a regular Si-O bond near the interface of Al2O3 on 4H-SiC(0001), 0.0 Å into the amorphous Al2O3 from interface 1, the Si face, (0001), of 4H-SiC against Al2O3, total charge 0, reaction: Si-O + H2 → Si-H + H-O by HISS (remark: one path at one site in one model; not checked against measurements) => initial-state energy relative to the isolated neutral site and gas-phase H₂ 0.56 eV, energy of the transition state with respect to the neutral site plus free H₂ 3.04 eV, E_FS relative to neutral site + H₂(g) 1.70 eV
rutile (titanium(IV) oxide), Mn substitutional on Ti, charge -1, spin 2, about D2h symmetry, nucleus: O with 2 Ti at 1.86 to 1.87 Å and 1 Mn at 2.09 Å, 2.09 Å from the atom with the most spin, mean of 2 alike by r²SCAN on HSE06 geometries => C_Q(¹⁷O) -1.75 MHz, Voronoi spin population of the atom 0.035 electrons